Calculated properties

B3-type Al₀.₆₇Sc₀.₃₃N with In at 8.33% cation-site occupancy (stress-free, one quasi-random Al28Sc16In4N48 cell) was studied in r2SCAN+rVV10, where its average Bader charge of Al equals 2.48 e, its average Bader charge of Sc equals 1.87 e, its average Bader charge of In equals 1.48 e and its average Bader charge of N equals -2.19 e.

Within r2SCAN+rVV10, wurtzite AlN doped with 33.3% Sc on the cation sites ((0001) film at +1% biaxial strain, one quasi-random Al32Sc16N48 cell) is found to have an average Bader charge of Al of 2.49 e, an average Bader charge of Sc of 1.89 e and an average Bader charge of N of -2.29 e.

cubic rocksalt (B1) Al₀.₆₇Sc₀.₃₃N doped with silicon on 6.25% of the cation sites, charge-balanced by vacancies on 2.08% of the cation sites (stress-free, one quasi-random Al28Sc16Si3N48 cell) was studied in r2SCAN+rVV10, where its average Bader charge of Al equals 2.52 e, its average Bader charge of Sc equals 1.89 e, its average Bader charge of Si equals 3.09 e and its average Bader charge of N equals -2.30 e.

antipolar orthorhombic (Pbca) ZrO₂ doped with 6.25 cat.% Al, charge-compensated by oxygen vacancies on 1.56% of the O sites (clamped to the polar phase's (111) plane at +1% biaxial strain, in its own lowest orientation, one quasi-random Zr30Al2O63 cell) was studied in r2SCAN+rVV10, where its average Bader charge of Al equals 2.59 e, its average Bader charge of Zr equals 2.69 e and its average Bader charge of O equals -1.36 e.

wurtzite AlN doped with 25% Sc on the cation sites ((0001) film at -3% biaxial strain, one quasi-random Al36Sc12N48 cell) was studied in r2SCAN+rVV10, where its average Bader charge of Al equals 2.50 e, its average Bader charge of Sc equals 1.87 e and its average Bader charge of N equals -2.34 e.

Within r2SCAN+rVV10, wurtzite-type AlN substituted with zinc on 12.5% of the cation sites and compensating nitrogen vacancies on 4.17% of the nitrogen sites (stress-free, one quasi-random Al42Zn6N46 cell) is found to have an average Bader charge of Al of 2.50 e, an average Bader charge of Zn of 1.01 e and an average Bader charge of N of -2.41 e.

B3-type Al₀.₈₃Sc₀.₁₇N with Gd at 8.33% cation-site occupancy (stress-free, one quasi-random Al36Sc8Gd4N48 cell) was studied in r2SCAN+rVV10, where its average Bader charge of Al equals 2.48 e, its average Bader charge of Sc equals 1.86 e, its average Bader charge of Gd equals 1.84 e and its average Bader charge of N equals -2.33 e.

halite-type AlN with boron replacing 2.08% of the host cations (stress-free, one quasi-random Al47BN48 cell) was studied in r2SCAN+rVV10, where its average Bader charge of Al equals 2.54 e, its average Bader charge of B equals 2.25 e and its average Bader charge of N equals -2.54 e.